Formula & Symmetry & Theory & ΔH$_{f}$ [eV atom⁻¹] \\
\hline
rhombohedral Cs2 F12 In3 Tl1 & R-3m, no. 166 & r²SCAN & -2.8 \\
cubic Fe2 Hf1 Sb1 & Fm-3m, no. 225 & r²SCAN & -0.1 \\
Ca3In11 & Immm & r²SCAN & -0.3 \\
tetragonal Au1 H1 Pu1 Sb1 & P4/nmm, no. 129 & r²SCAN & -0.6 \\
BaSbS2F & P4/nmm & r²SCAN & -1.9 \\
hexagonal La1 Rh1 Te1 & P6$_{3}$/mmc, no. 194 & r²SCAN & -1.3 \\
tetragonal Ir3 La2 Pd1 Sb4 & P-4m2, no. 115 & r²SCAN & -0.8 \\
tetragonal Ca3 Mg1 & P4/mmm, no. 123 & r²SCAN & 0.0 \\
rhombohedral C2 O6 Sr1 Zn1 & R-3, no. 148 & r²SCAN & -2.0 \\
CH5PO3N2 & P-1 & r2SCAN+rVV10 & -1.0 \\
triclinic Cu1 F6 Re1 & P-1, no. 2 & r²SCAN & -2.1 \\
monoclinic Hf1 La1 Se3 & C2/m, no. 12 & r2SCAN+rVV10 & -1.8 \\